* YWB4 (space group #55), start: r²SCAN, carriers: electrons: G0W0 from r2SCAN electron mass by G0W0, in the lightest direction 0.44 mₑ, electron mass by G0W0, in the heaviest direction 0.58 mₑ, assured density-of-states mass of the electrons by G0W0 1.52 mₑ, complexity factor of the electrons by G0W0 5, assured complexity factor of the electrons by G0W0 5
* Sb4TeS5 (space group #31), start: r²SCAN, carriers: electrons: G0W0 from r2SCAN electron mass by G0W0, in the lightest direction 0.25 mₑ, electron mass by G0W0, in the heaviest direction 4.26 mₑ, assured density-of-states mass of the electrons by G0W0 1.32 mₑ, complexity factor of the electrons by G0W0 3.2, assured complexity factor of the electrons by G0W0 3.2
* TlScZr2Se6 (space group R-3), start: r²SCAN, carriers: electrons: G0W0 from r2SCAN electron mass by G0W0, in the lightest direction 0.49 mₑ, electron mass by G0W0, in the heaviest direction 1.22 mₑ, assured density-of-states mass of the electrons by G0W0 1.67 mₑ, complexity factor of the electrons by G0W0 4.5, assured complexity factor of the electrons by G0W0 4.5
* Ba2PbTiO6 (space group #225), start: r²SCAN, carriers: electrons: G0W0 from r2SCAN electron mass by G0W0, in the lightest direction 0.39 mₑ, electron mass by G0W0, in the heaviest direction 0.39 mₑ, assured density-of-states mass of the electrons by G0W0 0.80 mₑ, complexity factor of the electrons by G0W0 2.9, assured complexity factor of the electrons by G0W0 2.9